Task: estimate the DFT-r2SCAN result for KLuW (space group C2/c, no. 15).
Answer: density of states effective mass for electrons 6.2 m_0, effective density of states for electrons at room temperature 3.8e+20 per cm³, gap to the next-higher conduction band 0.14 eV, hole effective mass 6.3 m_0, hole density-of-states effective mass 12 m_0 and effective density of states in the valence band at room temperature 1.1e+21 per cm³

Q: What does r2SCAN+rVV10 give for ScCl3·6H2O (space group P21/c, no. 14)?
A: The density of states effective mass for electrons is 24 m_0, the effective density of states for electrons at room temperature is 3e+21 per cm³, the gap to the next-higher conduction band is 0.00 eV, the hole effective mass is 8.3 m_0, the hole density-of-states effective mass is 16 m_0 and the effective density of states in the valence band at room temperature is 1.6e+21 per cm³.

Task: estimate the DFT-r2SCAN result for Ba10CuZn4W5O30 (space group C2/m).
Answer: density of states effective mass for electrons 6.3 m_0, effective density of states for electrons at room temperature 4e+20 per cm³, spacing of the two lowest conduction bands in the spin channel of the CBM 1.66 eV, separation between the spin-up and spin-down conduction band minima 1.73 eV, hole effective mass 23 m_0 and hole density-of-states effective mass 7.4 m_0

Q: What does r2SCAN+rVV10 give for ThPb3Na2Se6 (space group C2/m, no. 12)?
A: The density of states effective mass for electrons is 0.34 m_0, the effective density of states for electrons at room temperature is 5e+18 per cm³, the gap to the next-higher conduction band is 0.42 eV, the hole effective mass is 0.50 m_0, the hole density-of-states effective mass is 0.48 m_0 and the effective density of states in the valence band at room temperature is 8.4e+18 per cm³.

Task: estimate the DFT-r2SCAN result for BiCaO3 (space group R3, no. 146).
Answer: density of states effective mass for electrons 6.8 m_0, effective density of states for electrons at room temperature 4.4e+20 per cm³, gap to the next-higher conduction band 1.79 eV, hole effective mass 6.6 m_0, hole density-of-states effective mass 8.5 m_0 and effective density of states in the valence band at room temperature 6.2e+20 per cm³

Q: What does r2SCAN+rVV10 give for CsKTe5 (space group Cm)?
A: The density of states effective mass for electrons is 1.3 m_0, the effective density of states for electrons at room temperature is 3.6e+19 per cm³, the gap to the next-higher conduction band is 0.56 eV, the hole effective mass is 0.37 m_0, the hole density-of-states effective mass is 0.42 m_0 and the effective density of states in the valence band at room temperature is 6.9e+18 per cm³.

Task: estimate the DFT-r2SCAN result for Nb2Sm4Na2K2O13 (space group C2/c, no. 15).
Answer: density of states effective mass for electrons 13 m_0, effective density of states for electrons at room temperature 1.2e+21 per cm³, gap to the next-higher conduction band 0.00 eV, hole effective mass 3.6 m_0, hole density-of-states effective mass 5.5 m_0 and effective density of states in the valence band at room temperature 3.3e+20 per cm³

Task: estimate the DFT-r2SCAN result for AuKP2 (space group C2/c, no. 15).
Answer: density of states effective mass for electrons 0.48 m_0, effective density of states for electrons at room temperature 8.3e+18 per cm³, gap to the next-higher conduction band 1.15 eV, hole effective mass 0.29 m_0, hole density-of-states effective mass 1.8 m_0 and effective density of states in the valence band at room temperature 6.1e+19 per cm³